Task: estimate the harmonic transition-state theory on rev-vdW-DF2 result for c-[C(CHC)CHCHCHCH]* → CHCHCHC(CH)CHC* on Ru(0001) (remark: this method missed its lab check on barriers).
Answer: log10 of the rate constant of the forward reaction in s⁻¹ at 200 °C 3.1, log10 of the rate constant of the forward reaction in s⁻¹ at 300 °C 4.8, log10 of the rate constant of the forward reaction in s⁻¹ at 400 °C 6.0 and log₁₀ of the backward rate constant kb (s⁻¹) at 300 °C 6.9

Q: What does harmonic transition-state theory on rev-vdW-DF2 give for cyclo[CH₂CH₂CH₂CH₂CH₂CH₂CH₂CH₂]* → cyclo[CH₂CH₂CH₂CH₂CH₂CH₂CH₂CH]* + H* on Al-terminated θ-CuAl₂(001) (remark: this method missed its lab check on barriers)?
A: The log10 of the rate constant of the forward reaction in s⁻¹ at 200 °C is -1.0, the log10 of the rate constant of the forward reaction in s⁻¹ at 300 °C is 1.3, the log10 of the rate constant of the forward reaction in s⁻¹ at 400 °C is 3.0, the log10 of the backward rate constant in site⁻¹ s⁻¹ at 300 °C and unit coverages is 3.9 and the log₁₀ of the surface reaction probability per collision from the gas phase at 300 °C is -10.5.

Task: estimate the harmonic transition-state theory on r²SCAN+rVV10//rev-vdW-DF2 result for the reaction cyclo[CH(SiCl2)CHCHCHCH]* → cyclo[CH(SiCl)CHCHCHCH]* + Cl* on Si-terminated C54-TiSi2(111) (remark: the same calculation in rev-vdW-DF2 missed its lab check on barriers).
Answer: log10 of the rate constant of the forward reaction in s⁻¹ at 200 °C 10.6, log10 of the rate constant of the forward reaction in s⁻¹ at 300 °C 11.0, log10 of the rate constant of the forward reaction in s⁻¹ at 400 °C 11.3 and log10 of the backward rate constant in site⁻¹ s⁻¹ at 300 °C and unit coverages 11.4

Task: estimate the harmonic transition-state theory on RPBE//rev-vdW-DF2 result for the elementary step WO((CH₃)₃CN)* → W((CH₃)₃CN)* + O* over W(110) (remark: the saddle has no imaginary mode on a rigid slab; the barrier may be too low, as DFT didn't follow the whole path).
Answer: log10 of the rate constant of the forward reaction in s⁻¹ at 200 °C -2.8, log10 of the rate constant of the forward reaction in s⁻¹ at 300 °C -0.2 and log10 of the rate constant of the forward reaction in s⁻¹ at 400 °C 1.7

Task: estimate the harmonic transition-state theory on optB88-vdW//rev-vdW-DF2 result for the surface reaction Rh(PF₃)₂_ads → Rh(PF₃)_ads + PF₃_ads at the Al/Rh-terminated (110) surface of RhAl (remark: the same calculation in rev-vdW-DF2 missed its lab check on barriers; an earlier saddle may be higher).
Answer: log10 of the rate constant of the forward reaction in s⁻¹ at 200 °C 5.3, log10 of the rate constant of the forward reaction in s⁻¹ at 300 °C 6.6, log10 of the rate constant of the forward reaction in s⁻¹ at 400 °C 7.4 and log10 of the backward rate constant in site⁻¹ s⁻¹ at 300 °C and unit coverages 7.1

Task: estimate the harmonic transition-state theory on rev-vdW-DF2 result for Mo(CH₂CHCH₂)(CO)(a) → Mo(CH₂CHCH₂)(a) + CO(a) on the molybdenum (321) surface (remark: this method missed its lab check on barriers; the saddle has no imaginary mode on a rigid slab).
Answer: log10 of the rate constant of the forward reaction in s⁻¹ at 200 °C 4.1, log10 of the rate constant of the forward reaction in s⁻¹ at 300 °C 5.6, log10 of the rate constant of the forward reaction in s⁻¹ at 400 °C 6.7 and log10 of the backward rate constant in site⁻¹ s⁻¹ at 300 °C and unit coverages 8.5

Q: What does harmonic transition-state theory on optB88-vdW//rev-vdW-DF2 give for the surface reaction Al(C₂H₅)₃Cl_ads → Al(C₂H₅)₂Cl_ads + C₂H₅_ads at the Al/Ir-terminated (110) surface of IrAl (remark: the same calculation in rev-vdW-DF2 missed its lab check on barriers; a bond is so stretched that an adsorbate may be little more than its pieces; the barrier may be far too high, as the path may not begin at the reactant's lowest pose; the path may not begin at the reactant's pose; no saddle was found on the path)?
A: The log10 of the rate constant of the forward reaction in s⁻¹ at 200 °C is 10.4, the log10 of the rate constant of the forward reaction in s⁻¹ at 300 °C is 11.0 and the log10 of the rate constant of the forward reaction in s⁻¹ at 400 °C is 11.5.

Task: estimate the harmonic transition-state theory on RPBE//rev-vdW-DF2 result for the transfer of one hydrogen atom from adsorbed CH₃C(CH)(CH₂)NH₂ to the Mo/N-terminated β-Mo₂N(001) surface to leave adsorbed CH₃C(C)(CH₂)NH₂.
Answer: log10 of the rate constant of the forward reaction in s⁻¹ at 200 °C 10.6, log10 of the rate constant of the forward reaction in s⁻¹ at 300 °C 11.1, log10 of the rate constant of the forward reaction in s⁻¹ at 400 °C 11.4 and log10 of the backward rate constant in site⁻¹ s⁻¹ at 300 °C and unit coverages 7.9

Q: What does harmonic transition-state theory on rev-vdW-DF2 give for iodine abstraction by the Si-terminated NiSi₂(111) surface (SiI₃N(C(CH₃)(NCH(CH₃)₂))(CH(CH₃)₂)* → SiI₂N(C(CH₃)(NCH(CH₃)₂))(CH(CH₃)₂)* + I*) (remark: this method missed its lab check on barriers; a lower, chelated state may have been missed; the barrier may be too low, as DFT didn't follow the whole path)?
A: The log10 of the rate constant of the forward reaction in s⁻¹ at 200 °C is 10.4, the log10 of the rate constant of the forward reaction in s⁻¹ at 300 °C is 10.8 and the log10 of the rate constant of the forward reaction in s⁻¹ at 400 °C is 11.1.

Task: estimate the harmonic transition-state theory on r²SCAN+rVV10//rev-vdW-DF2 result for the reaction H2* + Br* → HBr* + H* on Al/Sc-terminated Al3Sc(111) (remark: the same calculation in rev-vdW-DF2 missed its lab check on barriers).
Answer: log₁₀(k1/s⁻¹), forward step, per site with θ = 1 for each adsorbed reactant, T = 200 °C -1.1, log₁₀(k1/s⁻¹), forward step, per site with θ = 1 for each adsorbed reactant, T = 300 °C 1.3, log₁₀(k1/s⁻¹), forward step, per site with θ = 1 for each adsorbed reactant, T = 400 °C 3.1 and log10 of the backward rate constant in site⁻¹ s⁻¹ at 300 °C and unit coverages 12.4

Task: estimate the harmonic transition-state theory on rev-vdW-DF2 result for SiBr₂Cl₂(ads) → SiBr₂Cl(ads) + Cl(ads) on Si-terminated NbSi₂(101̄2) (remark: this method missed its lab check on barriers; a lower path, on which other bonds change too, may exist).
Answer: log10 of the rate constant of the forward reaction in s⁻¹ at 200 °C 8.6, log10 of the rate constant of the forward reaction in s⁻¹ at 300 °C 9.3, log10 of the rate constant of the forward reaction in s⁻¹ at 400 °C 9.7, log10 of the backward rate constant in site⁻¹ s⁻¹ at 300 °C and unit coverages -2.8 and log₁₀ of the surface reaction probability per collision from the gas phase at 300 °C -4.0

Q: What does harmonic transition-state theory on optB88-vdW//rev-vdW-DF2 give for the reaction SiH2N(C(CH3)(NCH3))(CH3)* → SiHN(C(CH3)(NCH3))(CH3)* + H* on Sc/Si-terminated ScSi(010) (axes c < a < b) (remark: the same calculation in rev-vdW-DF2 missed its lab check on barriers; the program warned about an electronic state; no saddle, as the path falls straight to the products)?
A: The log10 of the rate constant of the forward reaction in s⁻¹ at 200 °C is 7.4, the log10 of the rate constant of the forward reaction in s⁻¹ at 300 °C is 8.3, the log10 of the rate constant of the forward reaction in s⁻¹ at 400 °C is 8.9 and the log10 of the backward rate constant in site⁻¹ s⁻¹ at 300 °C and unit coverages is 6.2.